Computed values

Compound, Symmetry, System, Theory, Remark, Result
CoNi₃Ge₄(210), Pm, spin-unpolarized, GGA-PBEsol, -, surface energy γ 1.75 J m-2
Ag₂CdSnTe₄, I-42m, F interstitial defect (Fᵢ), a hydrogen-like model (on r²SCAN's band mass), a hydrogen-like estimate, energy of the defect's acceptor level (E_VBM = 0) 0.04 eV; distance of the deepest charge transition level from the closer band edge 0.04 eV
Cd₂GeP₄, Pnma, -, r²SCAN, -, E_form -0.15 eV/atom
LuBi2O4Cl, P4/mmm, (001) surface, r²SCAN, -, E_vac − E_VBM 6.79 eV
ZnBeTe2, I-42d, -, r²SCAN, -, shear modulus μ 33 GPa; Young's modulus 82 GPa
AgIn₃Sb₂Te₂, P-4m2, H interstitial defect (Hᵢ), a hydrogen-like model (on r²SCAN+rVV10's band mass), a hydrogen-like estimate, distance of the deepest charge transition level from the closer band edge 0.00 eV; defect donor level below the conduction band edge 0.00 eV
Ba₃CrO₅, I4/mcm, -, r²SCAN, -, highest magnetic moment on any atom 1.46 μ_B; magnetization 0.00 T; E(lowest non-FM order) − E(FM) -2 meV per magnetic atom
Cu2BeSnTe4, Pc, -, r²SCAN+rVV10, -, E_form -0.22 eV/atom
Sr₂AgO₃, Immm, "neutral Sr vacancy defect (VSr), Sr-rich", r²SCAN, -, formation energy E_f 5.86 eV
β-cadmium diphosphide, P4₃2₁2, -, r²SCAN, -, shear modulus μ 30 GPa; Young's modulus 78 GPa
Sr₂₄Hf₆O₃₅Te, P1, "gap: HSE06, wavelength: 589, thickness: 500", "r²SCAN with independent particles and HSE06's gap, at long wavelengths", -, n(0) (IPA) 1.93; long-wavelength birefringence in the independent-particle approximation 0.042
pyrargyrite silver thioantimonite, R3c, -, a fit to the RPA's screening (on r²SCAN's bands), -, inverse screening length 1.29 Å⁻¹
ZrNbN₂, P4/mmm, -, r²SCAN+rVV10, -, volume 11.3 Å³/atom
HfTiSi, I4/mmm, spin-unpolarized, r²SCAN, -, calculated bandgap energy 0.00 eV
rhombohedral boron monosulfide, -, -, "the study of doping limits (r²SCAN+rVV10, against HSE06's band edges)", -, "n-type dopability limit below the conduction-band minimum (CBM) 0.23 eV; Fermi-level limit for hole doping, measured upward from the top of the valence band -1.99 eV"
MnCr₂O₈, P-3, -, r²SCAN+rVV10, -, shear modulus μ 28 GPa; Young's modulus 65 GPa